Computed values

[GW (G₀W₀@PBE)] ZrMoO5 (space group Pm): computed smallest direct gap = 2.396 eV
[r²SCAN] Li3LaPBi (space group P3m1): computed smallest direct gap = 1.207 eV